DFT results

According to r2SCAN + Boltzmann transport with electron-phonon scattering, CdCu2Zr in Fm-3m, No. 225 (remark: this method missed its lab check on Hall coefficients for a constant mean free path) has an ordinary weak-field Hall coefficient at 295 K (negative if electron-like) of 1.72 ×10⁻¹⁰ m³/C and a phonon-limited Hall mobility at 295 K of 11 cm²/(V s).
At the r2SCAN + Boltzmann transport with a constant mean free path level, Bi4I in C2/m, No. 12 (r2SCAN-relaxed structure, b < c < a) (remark: this method missed its lab check; without dispersion, so weakly bound layers or chains may lie too far apart; the mean Hall coefficient's sign depends on the scattering that is assumed; so anisotropic that a polycrystal's value can lie far from the mean) shows an ordinary weak-field Hall coefficient at 295 K (negative if electron-like) (averaged over directions) of 19.7 ×10⁻¹⁰ m³/C.
According to LAK + Boltzmann transport with a constant relaxation time, BeAu2 in I4/mmm, No. 139 (geometry optimized at the r²SCAN level) (remark: the same calculation in r2SCAN missed its lab check on Hall coefficients for a constant mean free path; the mean Hall coefficient's sign depends on the scattering that is assumed) has an ordinary weak-field Hall coefficient at 295 K (negative if electron-like) (field along a) of -0.550 ×10⁻¹⁰ m³/C, an ordinary weak-field Hall coefficient at 295 K (negative if electron-like) (field along c) of -0.015 ×10⁻¹⁰ m³/C and an ordinary weak-field Hall coefficient at 295 K (negative if electron-like) (averaged over directions) of -0.372 ×10⁻¹⁰ m³/C.
According to LAK + Boltzmann transport with a constant mean free path, SnCa2Ge2 in P4/mbm, No. 127 (geometry optimized at the r²SCAN level) (remark: the same calculation in r2SCAN missed its lab check) has an ordinary weak-field Hall coefficient at 295 K (negative if electron-like) (field along a) of -1.11 ×10⁻¹⁰ m³/C, an ordinary weak-field Hall coefficient at 295 K (negative if electron-like) (field along c) of 6.50 ×10⁻¹⁰ m³/C and an ordinary weak-field Hall coefficient at 295 K (negative if electron-like) (averaged over directions) of 1.42 ×10⁻¹⁰ m³/C.
At the LAK + Boltzmann transport with a constant mean free path level, RuSc3C4 in C2/m, No. 12 (r2SCAN-relaxed structure, b < c < a) (remark: the same calculation in r2SCAN missed its lab check; the mean Hall coefficient's sign depends on the scattering that is assumed; so anisotropic that a polycrystal's value can lie far from the mean) shows an ordinary weak-field Hall coefficient at 295 K (negative if electron-like) (averaged over directions) of -1.27 ×10⁻¹⁰ m³/C.
According to HSE06 + Boltzmann transport with a constant relaxation time, Pd4Nb5P4 in I4/m, No. 87 (geometry optimized at the r²SCAN level) (remark: the same calculation in r2SCAN missed its lab check on Hall coefficients for a constant mean free path) has an ordinary weak-field Hall coefficient at 295 K (negative if electron-like) (field along a) of 0.939 ×10⁻¹⁰ m³/C, an ordinary weak-field Hall coefficient at 295 K (negative if electron-like) (field along c) of 13.0 ×10⁻¹⁰ m³/C and an ordinary weak-field Hall coefficient at 295 K (negative if electron-like) (averaged over directions) of 4.95 ×10⁻¹⁰ m³/C.
At the r2SCAN + Boltzmann transport with a constant relaxation time level, Ta5B6 in Cmmm, No. 65 (structure optimized with r2SCAN, axes chosen so that b > c > a) (remark: this method missed its lab check on Hall coefficients for a constant mean free path) shows an ordinary weak-field Hall coefficient at 295 K (negative if electron-like) (field along a) of -6.30 ×10⁻¹⁰ m³/C, an ordinary weak-field Hall coefficient at 295 K (negative if electron-like) (field along b) of -2.75 ×10⁻¹⁰ m³/C, an ordinary weak-field Hall coefficient at 295 K (negative if electron-like) (field along c) of -1.21 ×10⁻¹⁰ m³/C and an ordinary weak-field Hall coefficient at 295 K (negative if electron-like) (averaged over directions) of -3.42 ×10⁻¹⁰ m³/C.
According to LAK + Boltzmann transport with a constant mean free path, HgZr3 in Pm-3n, No. 223 (geometry optimized at the r²SCAN level) (remark: the same calculation in r2SCAN missed its lab check) has an ordinary weak-field Hall coefficient at 295 K (negative if electron-like) of 2.80 ×10⁻¹⁰ m³/C.
According to PBEsol + Boltzmann transport with a constant mean free path, Li9Al4 in C2/m (r2SCAN structure, axes b < c < a) (remark: the same calculation in r2SCAN missed its lab check; a component's sign depends on the scattering that is assumed) has an ordinary weak-field Hall coefficient at 295 K (negative if electron-like) (averaged over directions) of -0.344 ×10⁻¹⁰ m³/C.
According to r2SCAN + spin-orbit coupling + Boltzmann transport with a constant mean free path, Zn2SrGe2 in I4/mmm, No. 139 (geometry optimized at the r²SCAN level) (remark: the same calculation in r2SCAN missed its lab check) has an ordinary weak-field Hall coefficient at 295 K (negative if electron-like) (field along a) of 5.28 ×10⁻¹⁰ m³/C, an ordinary weak-field Hall coefficient at 295 K (negative if electron-like) (field along c) of 1.55 ×10⁻¹⁰ m³/C and an ordinary weak-field Hall coefficient at 295 K (negative if electron-like) (averaged over directions) of 4.04 ×10⁻¹⁰ m³/C.
According to PBEsol + Boltzmann transport with a constant mean free path, NbTe4 in P4/mcc, No. 124 (geometry optimized at the r²SCAN level) (remark: the same calculation in r2SCAN missed its lab check; without dispersion, so weakly bound layers or chains may lie too far apart; so anisotropic that a polycrystal's value can lie far from the mean) has an ordinary weak-field Hall coefficient at 295 K (negative if electron-like) (field along a) of -7.65 ×10⁻¹⁰ m³/C, an ordinary weak-field Hall coefficient at 295 K (negative if electron-like) (field along c) of -34.6 ×10⁻¹⁰ m³/C and an ordinary weak-field Hall coefficient at 295 K (negative if electron-like) (averaged over directions) of -16.6 ×10⁻¹⁰ m³/C.
According to RPBE + Boltzmann transport with electron-phonon scattering, L21 InAu2Y (remark: the same calculation in r2SCAN missed its lab check on Hall coefficients for a constant mean free path; may not be converged) has an ordinary weak-field Hall coefficient at 295 K (negative if electron-like) of 0.168 ×10⁻¹⁰ m³/C and a phonon-limited Hall mobility at 295 K of 0.87 cm²/(V s).